Computed values

DD-PBE0 on HSE06 geometries predicts that a ruthenium-on-gallium substitution in wurtzite gallium nitride (charge +2, spin 1/2, about Cs symmetry, nucleus: Ga with 4 N at 1.92 to 2.05 Å, 3.24 Å from the atom with the most spin, mean of 2 alike) has a quadrupole coupling eQVzz/h of ⁶⁹Ga of 32.2 MHz and a net spin on the atom (in its Voronoi cell) of 0.011 electrons.